Compound	Case	Functional	Remark	Hole-capture cross section of the +1 charge state at 300 K, direct multiphonon process [cm²]
4H-silicon carbide	complex formed by vanadium incorporated on the Si sublattice and a missing C atom, on the hexagonal C and hexagonal Si sites, magnetic moment 1 μB in the +2 charge state and 2 μB in the +1 state, metastable configuration at charge +2	HISS + one-dimensional multiphonon theory with HSE06 coupling	such values missed their lab check badly, and real capture can be far faster	6.1e-18